Formula  Space group  System  expt.  Theory  Remark  Result
MgCd3S2Se2  R3m  -  -  CAM-B3LYP+SOC  -  calculated smallest direct gap 4.201 eV
SrBaCsFrF6  F-43m  -  -  DFT-PBEsol  doubtful  hole mass (harmonic mean over directions) 1.395 m_e
Ca2Au2AsP  P3m1  -  -  DFT-r2SCAN  doubtful; without LO-TO splitting  highest zone-center phonon 223 cm⁻¹
Ag2PbS2  P-3m1  -  -  WC  doubtful: the gap is so narrow that the bands may be inverted  electron effective mass 0.14 electron masses
V4Ta2C3N3  P3m1  -  -  DFT-PBEsol  -  elastic constant C33 639.5 GPa; elastic constant C44 98.49 GPa; Poisson's ratio (Hill average) 0.300; longitudinal speed of sound in a polycrystal 7.440 km/s; transverse speed of sound in a polycrystal 3.974 km/s; elastic Debye temperature 628.2 K
Zn2CaP2  P-3m1  under biaxial strain of +3% in the (0001) plane  -  DFT-PBEsol  -  energy relative to the unstrained cell 16.82 meV/atom; mean in-plane stress, positive in tension 4.706 GPa
Al3Ir4Ti  I4/mmm  -  -  DFT (LDA)  -  density of states within about 0.2 eV of the Fermi level 0.305 states/eV per atom
SiGe  P-6m2  +3.6% shear strain between [0001] and [11-20]  Si0.5Ge0.5 (alloy, amorphous): optical gap = 1.43 eV (film, hydrogenated a-Si,Ge:H, about 50 at.% Ge, magnetron sputtered, Tauc plot)  DFT-r2SCAN  -  calculated band gap 0.51 eV